[DFT-r2SCAN] melt-quenched amorphous InGaZnO₄ (quench rate 270 K/ps), O atom (bonded to 1 In, 1 Ga and 1 Zn; 3.78 Å from the defect) at interstitial H (charge -1; as a hydroxyl; nearest metals Zn at 2.1 Å, Ga at 2.3 Å, Ga at 2.5 Å, In at 2.9 Å and In at 3.2 Å) (remark: such values missed their lab check; a learned potential made the glass; metals trap two of the electrons, and in HSE06 such forms are almost never as stable as charge +1; includes a lasting rearrangement of the glass): ¹⁷O quadrupole coupling C_Q (eQV_zz/h) = 6.32 MHz, electric-field-gradient (EFG) asymmetry η = 0.17